Computed values

compound & symmetry & case & theory & remark & result \\
\hline
LiMnO$_5$As & P$\bar{1}$ & absolute temperature 300 K & r2SCAN+U & - & lattice contribution to the thermal conductivity parallel to a 6.3 W/m-K; phonon thermal conductivity along b 7.1 W/m-K; c-axis lattice thermal conductivity 7.6 W/m-K \\
Ca$_3$As$_2$P & P$\bar{6}$2m & - & r2SCAN+rVV10 & - & formation enthalpy -1.29 eV atom⁻¹ \\
rhombohedral BiBa$_2$SbO$_6$ & - & mobile electrons & r2SCAN+SOC & - & thermopower at 600 K for a doping level of 1e+18 cm⁻³ -582 μV K⁻¹; thermopower at 600 K for a doping level of 1e+19 cm⁻³ -385 μV K⁻¹; thermopower at 600 K for a doping level of 1e+20 cm⁻³ -202 μV K⁻¹; thermopower at 600 K for a doping level of 1e+21 cm⁻³ -77 μV K⁻¹ \\
Al4SiC4 & P63mc & - & r2SCAN+SOC & - & S$_{undoped}$(900 K) -622 μV K⁻¹ \\
UNa$_2$O$_2$Se$_2$ & C2/m & - & r²SCAN & - & average frequency weighted by the Na partial VDOS 128 cm⁻¹; average frequency weighted by the U partial VDOS 133 cm⁻¹; average frequency weighted by the O partial VDOS 395 cm⁻¹; average frequency weighted by the Se partial VDOS 122 cm⁻¹ \\
rhombohedral barium titanate & R3m & mobile electrons & PBEsol on HSE06 bands+SOC & - & m*$_{cond}$(300 K) 1.7 m₀; multivalley density of states effective mass (300 K) 3.4 m₀; effective density of states (300 K) 16 ×10¹⁹ per cm³; modelled thermopower at 300 K for a carrier density of 1 × 10¹⁸ cm⁻³ -600 μV K⁻¹; ε$_{inf}$ 4.90; static relative permittivity 41.6 \\
LiYCu2P2 & P-3m1 & holes & r2SCAN+SOC & The undoped crystal's own electrons and holes change the coefficient by 10 μV/K or more up to 10²⁰ per cm³ at 300 K, up to 10²¹ at 600 K and up to 10²¹ at 900 K, and the second set's often at heavier doping and lower temperature too. Those values, of which some even have their sign reversed, hang on the overlap, and on giving electrons and holes the same relaxation time. r2SCAN can close a real gap. HSE06 gives these bands no gap & thermopower at 900 K for a doping level of 1e+18 cm⁻³ -13 μV K⁻¹; thermopower at 900 K for a doping level of 1e+19 cm⁻³ -12 μV K⁻¹; thermopower at 900 K for a doping level of 1e+20 cm⁻³ -8 μV K⁻¹; thermopower at 900 K for a doping level of 1e+21 cm⁻³ 47 μV K⁻¹ \\
InSb$_3$S$_6$ & P2$_1$/m & valence-band holes & HSE06+SOC & - & thermopower at 300 K for a doping level of 1e+18 cm⁻³ 618 μV K⁻¹; thermopower at 300 K for a doping level of 1e+19 cm⁻³ 420 μV K⁻¹; thermopower at 300 K for a doping level of 1e+20 cm⁻³ 224 μV K⁻¹; thermopower at 300 K for a doping level of 1e+21 cm⁻³ 56 μV K⁻¹ \\
SrZnAsO & P-3m1 & at 300 K & r²SCAN & - & cubic anharmonic force as a percentage of the harmonic force at classical thermal displacements 19; 100 × τ$_{4ph}$⁻¹/τ$_{total}$⁻¹ for heat-carrying modes 6; percentage contribution of tunneling to thermal conductivity 3 \\
Mg2Pt & I4/mcm & - & r²SCAN & - & a-axis thermal pressure coefficient at 300 K 2.8 MPa/K; thermal pressure slope ∂P$_{th}$/∂T along b at 300 K 2.8 MPa/K; thermal pressure slope ∂P$_{th}$/∂T along c at 300 K 2.5 MPa/K \\
CsNdZnTe3 & Cmcm & at 300 K & r2SCAN+rVV10 & - & ω at 50% κ$_{ph}$ accumulation 31 cm⁻¹; ω at 90% κ$_{ph}$ accumulation 86 cm⁻¹ \\
MgCa$_2$S$_3$ & P$\bar{3}$m1 & absolute temperature 600 K & r²SCAN & - & κ$_{lat}$ 4.0 W/m-K; κ$_L$ (isotopically pure) 4.1 W/m-K; lattice contribution to the thermal conductivity with 100 nm grains 3.5 W/m-K; lattice heat diffusivity 2.1 mm²/s; ρc_v 1.91 MJ/(m³ K); heat-capacity-weighted mean anharmonic linewidth relative to frequency (%) 3.5 \\
GaBiTeO$_6$ & P312 & - & r²SCAN & - & high-frequency edge of the phonon DOS 724 cm⁻¹; highest LO phonon frequency at Γ 724 cm⁻¹; arithmetic mean of the phonon frequencies 362 cm⁻¹; Debye temperature from the first moment of the phonon density of states 695 K; width of the largest phonon bandgap 0 cm⁻¹; zero-point energy (ZPE) 67.4 meV atom⁻¹ \\
AlPd & P2$_1$3 & - & HSE06+SOC & - & intrinsic electrical conductivity divided by the relaxation time at 300 K 390 ×10¹⁸ per Ω m s; intrinsic electrical conductivity divided by the relaxation time at 600 K 390 ×10¹⁸ per Ω m s; intrinsic electrical conductivity divided by the relaxation time at 900 K 400 ×10¹⁸ per Ω m s \\
AlCdSbTe & R3m & mobile electrons & HSE06+SOC & - & highest power factor normalised by the relaxation time at 300 K 11 ×10¹⁰ W/(m K² s); highest power factor normalised by the relaxation time at 600 K 42 ×10¹⁰ W/(m K² s); highest power factor normalised by the relaxation time at 900 K 90 ×10¹⁰ W/(m K² s) \\
TaInBaO$_5$ & C2/c & mobile electrons & r2SCAN+SOC & - & thermopower at 300 K for a doping level of 1e+18 cm⁻³ -401 μV K⁻¹; thermopower at 300 K for a doping level of 1e+19 cm⁻³ -211 μV K⁻¹; thermopower at 300 K for a doping level of 1e+20 cm⁻³ -68 μV K⁻¹ \\
CoCr2Se4 & C2/m & - & r²SCAN & - & minimum chromium–selenium bond distance d$_{min}$ 2.50 Å; minimum cobalt–selenium bond distance d$_{min}$ 2.52 Å \\
ordered Ga$_{0.25}$Al$_{0.75}$N & Pmn2$_1$ & valence-band holes & r2SCAN+SOC & - & thermopower at 900 K for a doping level of 1e+18 cm⁻³ 777 μV K⁻¹; thermopower at 900 K for a doping level of 1e+19 cm⁻³ 579 μV K⁻¹; thermopower at 900 K for a doping level of 1e+20 cm⁻³ 384 μV K⁻¹; thermopower at 900 K for a doping level of 1e+21 cm⁻³ 209 μV K⁻¹ \\
Mg2CdTe3 & Cc & electrons & HSE06+SOC & - & thermopower at 600 K for a doping level of 1e+18 cm⁻³ -357 μV K⁻¹; thermopower at 600 K for a doping level of 1e+19 cm⁻³ -172 μV K⁻¹; thermopower at 600 K for a doping level of 1e+20 cm⁻³ -54 μV K⁻¹ \\
NbTaLi$_2$O$_6$ & P4mm & - & r²SCAN & has imaginary modes & largest imaginary phonon frequency -79 cm⁻¹; high-frequency edge of the phonon DOS 971 cm⁻¹; highest LO phonon frequency at Γ 939 cm⁻¹ \\
Al4(P2S6)3 & C2 & - & r2SCAN+rVV10 and r2SCAN & - & C44 7.2 GPa; C55 8.3 GPa; C66 47.2 GPa; C15 1.6 GPa; C25 -1.9 GPa; C35 0.1 GPa \\
Ta$_2$Ba$_2$O$_7$ & Imma & - & r²SCAN & has imaginary modes & largest imaginary phonon frequency -37 cm⁻¹; high-frequency edge of the phonon DOS 847 cm⁻¹ \\
Y4CuO7 & C2/m & - & r²SCAN & - & ΔE$_{hull}$ 59 meV atom⁻¹; cohesive energy 6.65 eV atom⁻¹; mass density 5.71 g/cm3 \\
ErS$_2$ & P4/nmm & - & r2SCAN+SOC & The undoped crystal's own electrons and holes change the coefficient by 10 μV/K or more up to 10²⁰ per cm³ at 300 K, up to 10²¹ at 600 K and up to 10²¹ at 900 K, and the second set's often at heavier doping and lower temperature too. Those values hang on the overlap, and on giving electrons and holes the same relaxation time. r2SCAN can close a real gap & intrinsic a-axis thermopower at 300 K 1 μV K⁻¹; intrinsic a-axis thermopower at 600 K 1 μV K⁻¹; intrinsic a-axis thermopower at 900 K 1 μV K⁻¹; intrinsic Seebeck coefficient along the c axis at 300 K 10 μV K⁻¹; intrinsic Seebeck coefficient along the c axis at 600 K 18 μV K⁻¹; intrinsic Seebeck coefficient along the c axis at 900 K 20 μV K⁻¹ \\